First-principles data

gas-phase dissociative ionization e⁻ + AsH2(tBu) → AsH(tBu)⁺ (rearranged) + H + 2 e⁻
functional: B2GP-PLYP-D3(BJ)//ωB97X-D3(BJ)
remark: not checked against measurements
thermochemical reaction threshold ΔE(0 K): 10.72 eV

interstitial H in a non-crystalline In-Ga-Zn mixed oxide (In:Ga:Zn = 2:2:1 by moles of metal), averaged across sites
functional: HSE06
remark: a learned potential made the glass; not checked against measurements; the RPA puts such levels lower in energy
energy below the CB edge at which the +1 and -1 charge states have equal formation energies (only the hydride counted for -1): -0.94 eV

silicon (111) surface, fully chlorine-terminated with one Cl per top Si atom, after adsorbing 6.9 Cl per nm², cell area 1.15 nm²
functional: r2SCAN+rVV10
remark: a rebuilt layer, which a real surface needn't reach
avg. Bader partial charge, added Cl on 1 Si: -0.76 e
⟨d(Cl–Si)⟩ for added Cl bonded to 1 Si: 2.053 angstrom

dissociation of adsorbed NH3 into adsorbed NH2 and H on the Ir(111) surface precovered with 1.9 MeCp ligands per nm², A = 1.61 nm²
functional: harmonic transition-state theory on optB88-vdW//rev-vdW-DF2
remark: the same calculation in rev-vdW-DF2 missed its lab check on clean surfaces' barriers; any barrier to entering the layer is left out
log10 of the reactive sticking probability at 300 °C, assuming no blocking by the layer: -4.0

EtCpH adsorbed on Rh(211), EtCpH: 1-ethylcyclopentadiene
functional: optB88-vdW//rev-vdW-DF2
remark: the same calculation in rev-vdW-DF2 missed its lab check
E_ads (negative if bound): -2.93 eV
formation energy ΔE_f with respect to gaseous CH4 and H2: 4.16 eV

CH3* on Al/Ni-terminated NiAl(110) precovered with 7.5 Cl*/nm², A = 0.94 nm²
functional: rev-vdW-DF2
remark: this method missed its lab check on clean surfaces
E_ads (negative if bound): -1.88 eV
adsorption energy penalty vs. the clean surface (positive = weaker binding): -0.20 eV

the gas-phase reaction V(SH)4 → V(SH)3 + SH
functional: PBE0-D3(BJ)
length of the V-S bond to the dissociating ligand before dissociation: 2.211 angstrom
total WMBO to the leaving ligand: 1.09
compliance-based force constant of the bond that breaks: 214 N/m
atoms-in-molecules (AIM) charge on the leaving ligand in the reactant: -0.41 e
unrelaxed electronic dissociation energy: 274 kJ mol⁻¹

bare W(110) versus 4H-SiC(0001), with one H on each top Si atom, initial uptake of tetrakis(dimethylamido)hafnium after the inhibitor (dimethylamino)trimethylsilane (100 Pa; a layer with a one-molecule gap in each cell wherever it stays), precursor supplied at 10 Pa
functional: transition-state theory on optB88-vdW//r2SCAN+rVV10 (no better than guessing on published processes)
remark: r2SCAN+rVV10 missed its lab check on sticking probabilities; first steps on ideal surfaces, not a film's selectivity; this approach missed its lab check on selectivity; uptake on H-terminated SiC is rough; uptake on W(110) may be too high
log10 of the uptake rate on W(110) over that on H-terminated SiC (150 °C): 12.3
log10 of the uptake rate on W(110) over that on H-terminated SiC (250 °C): 11.8
log10 of the uptake rate on W(110) over that on H-terminated SiC (350 °C): 11.3

Mn at the Mo(110)/α-Al2O3(0001) coincidence interface with Al-terminated α-Al2O3, substituting for Mo 0.4 Å from the interface plane, towards the Al2O3, one solute atom per 0.77 nm², matched at 11:4 surface cells, rotated by 7.1°, Al2O3 strained by 2.4% and -3.9%
functional: r2SCAN
remark: not checked against measurements; an idealized interface, with no sites tried inside the Al2O3; the cell's two interfaces act on each other across the thin layer
E_seg vs. substitutional solute in bulk Mo (E_seg < 0: segregation favored): -0.74 eV

Al4Ba7Ge9 (Fmm2, #42), relaxed using the r2SCAN functional, c the shortest axis and b the longest
functional: r2SCAN
areal ballistic conductance for transport normal to the (001) plane: 0.180 ×10¹⁵ S/m²
areal ballistic conductance for transport normal to the (100) plane: 0.0726 ×10¹⁵ S/m²
areal ballistic conductance for transport normal to the (010) plane: 0.0811 ×10¹⁵ S/m²
areal ballistic conductance for transport normal to the (110) plane: 0.0776 ×10¹⁵ S/m²
areal ballistic conductance for transport normal to the (101) plane: 0.148 ×10¹⁵ S/m²
areal ballistic conductance for transport normal to the (011) plane: 0.173 ×10¹⁵ S/m²

InGaZnO4 (IGZO) (P2/m, #10), V_Zn–V_O complex, ordered cations, ground-state configuration in each charge state
functional: DD-r2SCAN
remark: not checked against measurements
min eig(P_ij), elastic dipole tensor, q = +2, E_F − E_VBM = 0 (positive for expansion): -5.1 eV
intermediate principal value of the elastic dipole tensor (positive = expansive) for charge state +2, Fermi level at the VBM: 3.9 eV
largest eigenvalue of the defect force-dipole tensor at charge +2, with the Fermi level at the valence band edge (positive when the defect expands the lattice): 10.2 eV

cyclo[CH(SiI2)CHCHCHCH]/δ-Ni2Si(100), Ni-terminated (axes b < a < c)
functional: optB88-vdW//rev-vdW-DF2
remark: the same calculation in rev-vdW-DF2 missed its lab check
E_form using HI, SiH4, CH4 and H2 gases as references: 0.93 eV

electron-impact ion-pair formation from gas-phase SCl2 giving SCl⁺ and Cl⁻
functional: ωB97M-V//ωB97X-D3(BJ)
remark: not checked against measurements
thermochemical reaction threshold ΔE(0 K): 8.62 eV

AlH(CH3)2* + RuCl2(CO)3* → AlH(CH3)2Cl* + RuCl(CO)3* step on the (100) surface of RuAl with Al termination
functional: optB88-vdW//rev-vdW-DF2
remark: this method puts whole depositions too far uphill
ΔE of reaction with adsorbates at infinite separation: -0.64 eV

sinoite (disilicon dinitride oxide), point defect Zn_Si, charge -1, spin 1/2, about C1 symmetry, nucleus: N with 3 Si at 1.72 to 1.73 Å, 2.72 Å from the atom with the most spin
functional: r2SCAN on HSE06 geometries
remark: in a test radical the isotropic part was over 25% off the all-electron value
¹⁴N Fermi contact hyperfine constant: 4.21 MHz
nitrogen-14 anisotropic hyperfine parameter (A∥ − a)/2: 3.60 MHz

surface decomposition of SiBr3Cl* to SiBr2Cl* + Br* on the Si termination of Mo3Si(110)
functional: harmonic transition-state theory on RPBE//rev-vdW-DF2
remark: DFT didn't follow the whole path; the reactant is unbound in this method, so this means little
log₁₀ of the forward rate constant k_f (s⁻¹) at 200 °C: 10.4
log₁₀ of the forward rate constant k_f (s⁻¹) at 300 °C: 10.7
log₁₀ of the forward rate constant k_f (s⁻¹) at 400 °C: 11.0